Computed values

1. BaPt4Si4 [I4/m], (100) surface, ending in half a plane of Ba over 2 Si: DFT-r2SCAN tensile surface stress τ averaged over in-plane directions 1.4 N/m
2. Ba₂BiInS₅ (barium bismuth indium sulfide) [Cmc2₁], point defect Bi_In, growth conditions giving the lowest defect formation energy: r2SCAN+rVV10 with HSE06 band edges (remark: further charges may be stable) formation energy ΔE_f with the Fermi level at the center of the bandgap 0.14 eV
3. Rb4CdBr6 [R-3c], (10-11) surface, ending in Br over 2 Rb, from the bulk band edges: DFT-HSE06 E_vac − E_VBM 6.26 eV
4. Sr-Au-Al compound Sr₂AuAl₇ [P4mm], (001)-oriented surface, outermost layer Al, subsurface 2 Al and Au and, on the other side, outermost layer Sr, subsurface Al: DFT-r2SCAN avg. surface energy γ_s 1.13 J m⁻², mean surface stress (f_xx + f_yy)/2 (tension positive) 0.1 N/m
5. SnSbSe₃ [P2₁/m], (001)-oriented surface, outermost layer 2 Se, subsurface Sb: r2SCAN+rVV10 surface energy σ 0.17 J m⁻²
6. Tm5Si2Sb2 [Cmce], neutral Si vacancy, Si-rich: DFT-r2SCAN E_f (unrelaxed) 3.57 eV
7. MgHgS₂ (magnesium mercury sulfide) [R3m], (101̄4)-oriented surface, outermost layer half a plane of MgHg, subsurface S, from the bulk band edges: DFT-r2SCAN E_vac − E_VBM 6.50 eV
8. BaZn₂(PO₄)₂ [P2₁/c], self-trapped electron polaron: DFT-r2SCAN polaron stabilization energy 0.06 eV, level depth from the CBM (E_CBM − E) 2.18 eV, strain energy of the distorted lattice 2.12 eV
9. CdInPSe [R3m], point defect Vac_Cd: DFT-HSE06 (remark: further charges may be stable) (2+/-) thermodynamic transition level above the valence band edge 0.27 eV, (2+/-) thermodynamic transition level below the conduction band edge 1.09 eV, (-/2-) thermodynamic transition level above the valence band edge 0.90 eV, (-/2-) thermodynamic transition level below the conduction band edge 0.47 eV
10. güggenite (Cu₂MgO₃), (001)-oriented surface, outermost layer Mg, subsurface O and 2 Cu: DFT-r2SCAN displacement of surface magnesium atoms away from the middle of the slab -0.27 Å
11. CrN2 [P63/mmc], (10-10) surface, ending in Cr over 4 N: DFT-r2SCAN tensile surface stress τ averaged over in-plane directions 0.0 N/m
12. ferroelectric LiTaO₃ [R3c], point defect Cl_O, growth conditions giving the lowest defect formation energy: r2SCAN with HSE06 band edges (remark: further charges may be stable) E_form at the VBM (q = +1) -2.15 eV, E_form at the VBM (q = 0) 2.70 eV
13. Ag5(PO4)Te [P4/nmm], (101) surface, ending in 2 O over O, from the bulk band edges: DFT-r2SCAN EA 4.67 eV
14. Sr₇Zr(BO₃)₆ [R3̄], point defect La_Sr, Wyckoff position 3a (0, 0, 0): r2SCAN with HSE06 band edges (remark: further charges may be stable) zero-phonon line for hole capture in charge state 0 4.33 eV, reorganisation energy λ for hole capture by a centre of charge 0 1.24 eV, avg. phonon energy (h⁺ capture at q = 0) 77 meV, Huang–Rhys factor S (lower bound, hole capture, q = 0) 16.2, classical activation barrier to radiationless hole capture at a centre of charge 0 1.93 eV, E_em (radiative h⁺ capture, initial charge 0) 3.09 eV
15. LaRhF6 [R-3], (01-12) surface, ending in F over 2 F: DFT-r2SCAN surface energy σ 0.54 J m⁻²
16. hexagonal antiperovskite Ba₃BiN, (101̄0)-oriented surface, outermost layer Bi, subsurface Ba, from the bulk band edges: r2SCAN+rVV10 E_vac − E_VBM 3.31 eV